Calculated properties

- HfC (Fm-3m), Fe on Hf's site: PBEsol on r²SCAN geometries (remark: not checked against measurements) Fe impurity formation energy, referenced to bulk Fe and bulk Hf 4.94 eV
- IrSi (iridium monosilicide) (Pnma), zirconium replacing silicon, rich limits set by the pure elements or spontaneous vacancies, ignoring other compounds: r2SCAN (remark: not checked against measurements) dissolution energy of Zr from bulk Zr (Ir-rich) -0.65 eV, dissolution energy of Zr from bulk Zr (Si-rich) 0.81 eV
- borosilicate glass with 4 B per 15 Si and one extra Ir atom, charge +3, Fermi level at mid-gap, mean over cells' lowest sites: HSE06 on r²SCAN geometries (remark: not checked against measurements; the glass is a bond-switching model) E_sol (ref. free Ir atom) 4.43 eV
- single Mo interstitial in amorphous SiOₓ, x = 1.75, charge +2, Fermi level at mid-gap, mean over cells' lowest sites: r²SCAN+rVV10 on r²SCAN geometries (remark: not checked against measurements; the glass is a bond-switching model) solution energy relative to bulk Mo 6.46 eV, E_sol (ref. free Mo atom) 0.48 eV
- TaC (Fm-3m), Mg on Ta's site, rich limits set by the pure elements or spontaneous vacancies, ignoring other compounds: optB86b-vdW on r²SCAN geometries (remark: not checked against measurements) dissolution energy of Mg from bulk Mg (Ta-rich) 0.56 eV, dissolution energy of Mg from bulk Mg (C-rich) -0.03 eV
- Mo3Si (trimolybdenum silicide) (Pm-3n), copper replacing molybdenum: optB86b-vdW on r²SCAN geometries (remark: not checked against measurements) Cu impurity formation energy, referenced to bulk Cu and bulk Mo 1.89 eV
- Pd2Si (P-62m), Cl trapped at a vacancy of Pd, the lowest of the inequivalent Pd sites, Cl next to 6 Pd and 5 Si, host Si displaced off the lattice sites, including the vacancy's formation, Cl taken from HCl with release of H2, removed Pd referred to the pure element: RPBE on rescaled r²SCAN geometries (remark: not checked against measurements) solution energy without ZPE correction 3.52 eV, dissolution energy with r2SCAN zero-point correction 3.50 eV
- MoN (molybdenum mononitride) (Pnma), bound Br–vacancy pair, with the vacancy on the N site,, Br next to 6 Mo and 8 N, including the vacancy's formation, Br taken from HBr with release of H2, removed N referred to the pure element: r²SCAN+rVV10 on rescaled r²SCAN geometries (remark: not checked against measurements; the defect's cell may have distorted, which slightly raises its energy) solution energy without ZPE correction 6.55 eV, dissolution energy with r2SCAN zero-point correction 6.58 eV
- RhSi (rhodium monosilicide) (Pnma), platinum interstitial: RPBE on r²SCAN geometries (remark: not checked against measurements; it pushes an atom of Rh off its site) solution energy of Pt relative to bulk Pt 2.47 eV
- amorphous La2Si2O7, one N2 molecule, at one cell's lowest site, centred 1.54 Å from the nearest atom of the undisturbed glass, closest contact N to La 2.73 Å: r²SCAN+rVV10 (remark: not checked against measurements; a learned potential made the glass; bonds of the glass change) solution energy (relative to the free gas, negative if bound) 0.36 eV, ZPE correction to the solution energy 0.06 eV
- single Sc atom inserted into an organosilicate glass network (SiCOH) with a 2:3 ratio of methyl groups to Si atoms, charge +1, Fermi level at mid-gap, mean over cells' lowest sites: DD-PBE0 on r²SCAN geometries (remark: not checked against measurements; the glass is a bond-switching model) E_sol (ref. free Sc atom) -4.11 eV
- MoSi2 (moly disilicide) (I4/mmm), cadmium interstitial: RPBE on r²SCAN geometries (remark: not checked against measurements; may not be converged with the cell's size; a lower, disordered structure isn't counted; it pushes an atom of Si off its site) solution energy of Cd relative to bulk Cd 7.14 eV
- Ti3SiC2 (titanium carbosilicide) (P63/mmc), sodium replacing silicon: RPBE on r²SCAN geometries (remark: not checked against measurements) Na impurity formation energy, referenced to bulk Na and bulk Si 2.84 eV
- ZrB2 (zirconium boride) (P6/mmm), tin interstitial: RPBE on r²SCAN geometries (remark: not checked against measurements; may not be converged with the cell's size; it pushes an atom of B off its site) solution energy of Sn relative to bulk Sn 11.73 eV
- NbAl3 (niobium trialuminide) (I4/mmm), bound S–vacancy pair, with the vacancy on the Al site,, the lowest of the inequivalent Al sites, S next to 4 Nb and 8 Al, including the vacancy's formation, S taken from H2S with release of H2, removed Al referred to the pure element: r2SCAN (remark: not checked against measurements) solution energy without ZPE correction 2.06 eV, solution energy E_sol including zero-point energy 1.97 eV
- Ir atom inserted into amorphous La2Hf2O7, charge -1, Fermi level at mid-gap, mean over cells' lowest sites: HSE06 on r²SCAN geometries (remark: not checked against measurements; a learned potential made the glass) E_sol (ref. free Ir atom) -3.00 eV
- amorphous Ta3N5, one triplet O2 molecule, at one cell's lowest site, centred 2.7 Å from the nearest atom of the undisturbed glass, closest contact O to N 2.73 Å: rev-vdW-DF2 on r²SCAN+rVV10 geometries (remark: not checked against measurements; a learned potential made the glass; the search can miss sites where the gas takes an electron or reacts; for the intact gas, which may also react with the glass) solution energy (relative to the free gas, negative if bound) -0.18 eV
- Ti2AlC (P63/mmc), antimony replacing titanium: PBEsol on r²SCAN geometries (remark: not checked against measurements) Sb impurity formation energy, referenced to bulk Sb and bulk Ti 4.01 eV
- additional Ag atom dissolved in a-SiC:H (42% H), charge 0, mean over cells' lowest sites: HSE06 on r²SCAN geometries (remark: not checked against measurements; the glass is a bond-switching model) E_sol (ref. free Ag atom) -0.17 eV
- MoC (molybdenum monocarbide) (P-6m2), vanadium replacing molybdenum, rich limits set by the pure elements or spontaneous vacancies, ignoring other compounds: optB86b-vdW on r²SCAN geometries (remark: not checked against measurements) dissolution energy of V from bulk V (Mo-rich) 0.08 eV, dissolution energy of V from bulk V (C-rich) -0.37 eV
- Rh atom inserted into amorphous Hf2Si2O5N2, charge -1, Fermi level at mid-gap, mean over cells' lowest sites: HSE06 on r²SCAN geometries (remark: not checked against measurements; a learned potential made the glass) E_sol (ref. free Rh atom) -2.21 eV
- V2AlC (vanadium aluminium carbide) (P63/mmc), iridium replacing aluminum: optB86b-vdW on r²SCAN geometries (remark: not checked against measurements) Ir impurity formation energy, referenced to bulk Ir and bulk Al 0.02 eV
- Ta5N6 (P63/mcm), zirconium replacing tantalum, the lowest of the inequivalent sites: RPBE on r²SCAN geometries (remark: not checked against measurements) Zr impurity formation energy, referenced to bulk Zr and bulk Ta -1.66 eV
- HfN (hafnium(III) nitride) (Fm-3m), beryllium replacing hafnium: r2SCAN (remark: not checked against measurements) Be impurity formation energy, referenced to bulk Be and bulk Hf 2.33 eV